First-principles data

r²SCAN+D3(BJ) predicts that gold(III) chloride (P21/c, No. 14) (8 GPa) has a maximum distance from Au to its first-shell neighbors of 2.333 Å and a dilatation ΔV/V of -22.27 %. rVV10 predicts that Bi2InSe4 (R-3m, No. 166) has a bulk modulus K of 41 GPa. vdW-DF-cx predicts that IrHfSr2O6 (C2/m, No. 12) (10 GPa) has a net magnetic moment μ of 0.0 Bohr magnetons per atom. DFT-PBEsol gives Sc2FeCo3 (R-3m) (+1.6% biaxial strain in the (0001) plane) (remark: doubtful) a net magnetic moment μ of 0.6 Bohr magnetons per atom. LAK gives Ti2HfS2Se4 (P3m1, No. 156) (at the lattice parameters of HfZr2S2Se4) a theoretical energy band gap of 0.4 eV. mBJ gives H6InGaN2F6 (Cm, No. 8) (+2% (001) biaxial strain) (remark: doubtful) a harmonic average of the effective mass of holes over crystal directions of 5.518 m₀. DFT-r2SCAN predicts that Al2Co4RuCr (R-3m, No. 166) has a mean density of states in a window of roughly ±0.2 eV centred on EF of 0.351 states/eV per atom, a spin polarization near EF of 90.55 %, a G_VRH of 107.9 GPa, a Young's modulus (Voigt–Reuss–Hill average) of 276.8 GPa, a second-order elastic constant C11 of 390.6 GPa and a second-order elastic constant C12 of 140.6 GPa. rev-vdW-DF2 predicts that InSbSSe2 (P3m1, No. 156) (remark: without LO-TO splitting) has an ω_max(Γ) of 218 1/cm. evGW0@r²SCAN gives NaGaCl3Br (Cm) (-1.2% uniaxial strain along [010]) a theoretical energy band gap of 7.4 eV. r²SCAN+D3(BJ) predicts that C2Cl4N3P (Cmcm, No. 63) (-0.75% (010) biaxial strain) has a total energy per atom referenced to zero strain of 0.130 meV per atom and an average of the two in-plane principal stresses (tension taken as positive) of -0.162 GPa. SevenNet-0+D3(BJ) (machine-learned potential) predicts that Zr2Er2O7 (C2/m, No. 12) has a cell volume per atom of 16 Å³/atom. TASK predicts that Cu4AgPt3 (P2/m, No. 10) has a mean density of states in a window of roughly ±0.2 eV centred on EF of 0.351 states/eV per atom. DFT-PBEsol gives lithium hexafluoroniobate (R-3, No. 148) a cell volume per atom of 15 Å³/atom. PET-OMat-S (machine-learned potential) predicts that Pt4Rh2NiAl7 (C2/m) has a G_VRH of 40.96 GPa, a Young's modulus (Voigt–Reuss–Hill average) of 113.6 GPa, a νH of 0.386, a longitudinal wave velocity of the polycrystalline aggregate of 4.617 km/s, a polycrystalline transverse sound velocity of 1.987 km/s and a ΘD (elastic) of 276.6 K. rigid-ion Morse (force field) predicts that SrAl2ZrO6 (R32) has a cell volume per atom of 10 Å³/atom. PET-OMat-S (machine-learned potential) gives SrAg3 (R-3m) a bulk modulus K of 36 GPa.